First-principles data

KAg2PCl6 [#146], (0001)-plane biaxial strain: +2% by vdW-DF2 (remark: doubtful) => hole effective mass (harmonic mean over directions) 2.011 m₀
C5H9NSe3S [#1] by r2SCAN+D3(BJ) (remark: doubtful: two programs disagree under rVV10) => hole effective mass (harmonic mean over directions) 3.946 m₀